DFT results

r²SCAN predicts that a dilute Zr solute in Y3Cu4Ge4 in Immm (remark: it replaces Y; with a chemical potential of -2.07 eV for the replaced atom) has a solution energy referenced to the solute's elemental chemical potential of -1.48 eV.
HSE gives Ag on Ga's site in AgGaSiS4 in I-4 an E(+/0) - E_VBM of 0.21 eV, an E_CBM - E(+/0) of 3.34 eV, an E(0/-) - E_VBM of 0.80 eV, an E_CBM - E(0/-) of 2.76 eV, an E(-/2-) - E_VBM of 1.46 eV and an E_CBM - E(-/2-) of 2.10 eV.
r²SCAN with HSE06 band edges predicts that a Sb(Ge) center in orthorhombic copper cadmium germanium selenide (under the most favorable growth conditions for the defect) has a formation energy (charge +1, Fermi level at VBM) of 0.56 eV, a formation energy (charge 0, Fermi level at VBM) of 1.20 eV and a formation energy (charge -1, Fermi level at VBM) of 2.24 eV.
HSE predicts that P on Si's site next to interstitial O in 4H-SiC in P63mc has an association energy for E_F at the VBM (positive if bound) of -0.11 eV, an association energy for E_F at midgap (positive if bound) of 0.26 eV, an association energy for E_F at the CBM (positive if bound) of 0.71 eV and an association energy for neutral pair from neutral constituents (positive if bound) of 0.47 eV.